Computed values

GePb2 (P3m1) by SCAN+rVV10 → DOS near EF (about ±0.4 eV) 0.271 states/eV per atom
Pt3S4TeSe (Cm) by HSE06+D3(BJ) (remark: doubtful: it relaxed to a cell whose proportions differ from the given one's by over 8%) → calculated energy gap 0.02 eV